LBO (LiB3O5) (space group Pna21, orthorhombic) by r²SCAN => elastic stiffness constant C11 113 GPa, elastic stiffness constant C12 41.4 GPa, elastic stiffness constant C13 75.7 GPa, elastic stiffness constant C22 191 GPa, elastic stiffness constant C23 74.3 GPa, elastic stiffness constant C33 122 GPa
Al3 Ca2 Pd2 (space group C2/m, monoclinic) by r²SCAN => elastic stiffness constant C11 86.9 GPa, elastic stiffness constant C12 41.1 GPa, elastic stiffness constant C13 33.1 GPa, elastic stiffness constant C22 142 GPa, elastic stiffness constant C23 66.5 GPa, elastic stiffness constant C33 146 GPa
Ir1 O8 Pt3 (space group P63mc, hexagonal) by r²SCAN => elastic stiffness constant C11 279 GPa, elastic stiffness constant C12 131 GPa, elastic stiffness constant C13 103 GPa, elastic stiffness constant C33 165 GPa, elastic stiffness constant C44 57.8 GPa
Ca4 P1 Rh1 (space group P4/mmm, tetragonal) by r²SCAN => elastic stiffness constant C11 68.1 GPa, elastic stiffness constant C12 45.0 GPa, elastic stiffness constant C13 14.7 GPa, elastic stiffness constant C33 97.1 GPa, elastic stiffness constant C44 1.6 GPa, elastic stiffness constant C66 42.2 GPa
LiC2HO4·H2O (space group P1) by r²SCAN => elastic stiffness constant C11 38.7 GPa, elastic stiffness constant C12 30.6 GPa, elastic stiffness constant C13 14.4 GPa, elastic stiffness constant C22 107 GPa, elastic stiffness constant C23 30.2 GPa, elastic stiffness constant C33 99.1 GPa
Mn2 Nb1 O24 P6 Ti3 (space group R3, rhombohedral) by r²SCAN+U => elastic stiffness constant C15 0.4 GPa
B2 Pt8 Si1 (space group C2/m, monoclinic) by r²SCAN => elastic stiffness constant C46 -39.6 GPa
C3H9Cl3GaOP (space group Cc) by r²SCAN+rVV10 => elastic stiffness constant C46 1.6 GPa
CdS2O3·2H2O (space group P21/c) by r²SCAN+rVV10 => elastic stiffness constant C11 62.6 GPa, elastic stiffness constant C12 14.5 GPa, elastic stiffness constant C13 21.9 GPa, elastic stiffness constant C22 78.8 GPa, elastic stiffness constant C23 23.8 GPa, elastic stiffness constant C33 51.6 GPa
C30H32Cl2Cu2N6O2S2 (space group C2/m, monoclinic) by r²SCAN+rVV10 => elastic stiffness constant C44 15.1 GPa, elastic stiffness constant C55 11.6 GPa, elastic stiffness constant C66 9.4 GPa, elastic stiffness constant C15 -5.1 GPa, elastic stiffness constant C25 -5.0 GPa, elastic stiffness constant C35 -11.6 GPa
Ag5 Bi1 Y6 (space group Immm, orthorhombic) by r²SCAN => elastic stiffness constant C44 26.9 GPa, elastic stiffness constant C55 18.6 GPa, elastic stiffness constant C66 33.8 GPa
Ir9 Ti1 W2 (space group P4/mmm, tetragonal) by r²SCAN => elastic stiffness constant C11 599 GPa, elastic stiffness constant C12 233 GPa, elastic stiffness constant C13 233 GPa, elastic stiffness constant C33 592 GPa, elastic stiffness constant C44 268 GPa, elastic stiffness constant C66 277 GPa
Al2 Pt8 Sb1 (space group C2/m, monoclinic) by r²SCAN => elastic stiffness constant C11 278 GPa, elastic stiffness constant C12 181 GPa, elastic stiffness constant C13 164 GPa, elastic stiffness constant C22 273 GPa, elastic stiffness constant C23 188 GPa, elastic stiffness constant C33 176 GPa
Cu2 S3 Zr1 (space group C2/m, monoclinic) by r²SCAN => elastic stiffness constant C46 1.5 GPa
K2Fe(SO4)2·6H2O (space group P21/c, monoclinic) by r²SCAN+U => elastic stiffness constant C44 10.0 GPa, elastic stiffness constant C55 15.4 GPa, elastic stiffness constant C66 9.6 GPa, elastic stiffness constant C15 -4.9 GPa, elastic stiffness constant C25 0.1 GPa, elastic stiffness constant C35 -1.1 GPa
C6H6CuN8O4 (space group P21/c, monoclinic) by r²SCAN+rVV10 => elastic stiffness constant C44 17.6 GPa, elastic stiffness constant C55 10.4 GPa, elastic stiffness constant C66 19.7 GPa, elastic stiffness constant C15 5.7 GPa, elastic stiffness constant C25 1.8 GPa, elastic stiffness constant C35 6.0 GPa
FePO4·H2O (space group C2/c) by r²SCAN+U => elastic stiffness constant C46 3.0 GPa
F6 Mn1 Mo1 (space group P-1, triclinic) by r²SCAN+U => elastic stiffness constant C44 34.8 GPa, elastic stiffness constant C55 33.2 GPa, elastic stiffness constant C66 23.8 GPa, elastic stiffness constant C14 -17.6 GPa, elastic stiffness constant C15 -2.6 GPa, elastic stiffness constant C16 -0.4 GPa
Mg2TiSnO6 (space group R3) by r²SCAN => elastic stiffness constant C11 328 GPa, elastic stiffness constant C12 128 GPa, elastic stiffness constant C13 108 GPa, elastic stiffness constant C33 303 GPa, elastic stiffness constant C44 99.6 GPa, elastic stiffness constant C14 7.8 GPa
Ag5BiO4 (space group P21/c) by r²SCAN => elastic stiffness constant C44 14.5 GPa, elastic stiffness constant C55 14.0 GPa, elastic stiffness constant C66 19.2 GPa, elastic stiffness constant C15 -1.8 GPa, elastic stiffness constant C25 4.0 GPa, elastic stiffness constant C35 4.6 GPa
LaPd (space group Pnma) by r²SCAN => elastic stiffness constant C44 26.4 GPa, elastic stiffness constant C55 16.8 GPa, elastic stiffness constant C66 18.3 GPa
Al3 Sc2 Zr3 (space group Pm, monoclinic) by r²SCAN => elastic stiffness constant C44 56.9 GPa, elastic stiffness constant C55 35.3 GPa, elastic stiffness constant C66 40.8 GPa, elastic stiffness constant C15 0.1 GPa, elastic stiffness constant C25 22.1 GPa, elastic stiffness constant C35 -22.8 GPa
In4 S3 (space group Pnnm, orthorhombic) by r²SCAN+rVV10 => elastic stiffness constant C44 26.4 GPa, elastic stiffness constant C55 18.4 GPa, elastic stiffness constant C66 20.6 GPa
C14H11O4Rb (space group C2/c, monoclinic) by r²SCAN+rVV10 => elastic stiffness constant C44 1.7 GPa, elastic stiffness constant C55 9.6 GPa, elastic stiffness constant C66 2.8 GPa, elastic stiffness constant C15 7.0 GPa, elastic stiffness constant C25 0.6 GPa, elastic stiffness constant C35 1.9 GPa
Mn2Pt4Cu3 (space group C2/m) by r²SCAN => elastic stiffness constant C44 104 GPa, elastic stiffness constant C55 61.2 GPa, elastic stiffness constant C66 93.8 GPa, elastic stiffness constant C15 26.5 GPa, elastic stiffness constant C25 4.2 GPa, elastic stiffness constant C35 -22.6 GPa
ordered Cd0.5Zn0.5SiAs2 (space group I-4, tetragonal) by r²SCAN => elastic stiffness constant C11 112 GPa, elastic stiffness constant C12 50.5 GPa, elastic stiffness constant C13 55.4 GPa, elastic stiffness constant C33 103 GPa, elastic stiffness constant C44 54.3 GPa, elastic stiffness constant C66 50.9 GPa
La6AsP2Te3 (space group C2/m) by r²SCAN+rVV10 => elastic stiffness constant C11 152 GPa, elastic stiffness constant C12 22.5 GPa, elastic stiffness constant C13 29.3 GPa, elastic stiffness constant C22 116 GPa, elastic stiffness constant C23 64.3 GPa, elastic stiffness constant C33 109 GPa
Al1 C2 Cr4 P1 (space group P-6m2, hexagonal) by r²SCAN => elastic stiffness constant C11 272 GPa, elastic stiffness constant C12 64.3 GPa, elastic stiffness constant C13 85.5 GPa, elastic stiffness constant C33 303 GPa, elastic stiffness constant C44 129 GPa
C8H24Cl6N2Re (space group Fm-3m) by r²SCAN+rVV10 (remark: elastically unstable) => elastic stiffness constant C11 10.1 GPa, elastic stiffness constant C12 11.3 GPa, elastic stiffness constant C44 -2.2 GPa
La2 Sr1 Zn9 (space group R-3m, rhombohedral) by r²SCAN => elastic stiffness constant C11 77.4 GPa, elastic stiffness constant C12 55.1 GPa, elastic stiffness constant C13 46.4 GPa, elastic stiffness constant C33 106 GPa, elastic stiffness constant C44 30.6 GPa, elastic stiffness constant C14 -6.5 GPa
N1 O2 Sr1 Ta1 (space group Pmn21, orthorhombic) by r²SCAN => elastic stiffness constant C11 350 GPa, elastic stiffness constant C12 92.4 GPa, elastic stiffness constant C13 89.8 GPa, elastic stiffness constant C22 297 GPa, elastic stiffness constant C23 63.3 GPa, elastic stiffness constant C33 298 GPa
Ca1 Mg2 Pd3 (space group P4/mmm, tetragonal) by r²SCAN => elastic stiffness constant C11 88.5 GPa, elastic stiffness constant C12 81.7 GPa, elastic stiffness constant C13 76.7 GPa, elastic stiffness constant C33 116 GPa, elastic stiffness constant C44 42.2 GPa, elastic stiffness constant C66 43.3 GPa